Q: What does rev-vdW-DF2 give for tmm adsorbed on Al-terminated NiAl(100) (tmm: trimethylenemethane)?
A: The shortest C–Al bond length between adsorbate and surface is 2.12 Å and the longest C–C bond in the adsorbed species is 1.46 Å.

Q: What does rev-vdW-DF2 give for C2 adsorbed on Al/Cu-terminated η2-CuAl(001) (axes b < c < a)?
A: The shortest C–Al bond length between adsorbate and surface is 1.94 Å, the shortest C–Cu bond length between adsorbate and surface is 2.20 Å and the C–C bond length in the adsorbate is 1.27 Å.